Computed values

1. Ru(0001), with a full layer of H in fcc hollows, surface Ru atom (bonded to 3 H and 9 Ru, and to P of the adsorbate; 0.4 Å above the adsorbate-free surface's top heavy atom) beside intact adsorbed PCl3, coverage 0.99 per nm²: PBEsol ΔSCF on r²SCAN+rVV10 geometries (remark: its lab check passed, but had no case like this) BE(Ru 3d5/2) relative to the Fermi edge with single-line experimental calibration 279.96 eV, Ru 3d5/2 binding energy shift relative to the substrate peak -0.03 eV